Computed values

crystal; symmetry; theory; result
Hf4B2O11; P1; DFT (PBE); "density 6.77 g/cm³; energy above competing phases 27 meV/atom; cohesive energy 7.38 eV/atom"
BeHF; Cmce; r²SCAN+rVV10; "density 1.56 g/cm³; cohesive energy 4.10 eV/atom"
BaSr2BN3; P4/mmm; r²SCAN+rVV10; "density 4.61 g/cm³; energy above competing phases 63 meV/atom; cohesive energy 4.90 eV/atom"
BeMn2S4; Fd-3m; DFT (r2SCAN); "density 3.48 g/cm³; energy above competing phases 78 meV/atom; cohesive energy 4.08 eV/atom; states at Fermi level 0.41 per eV per atom"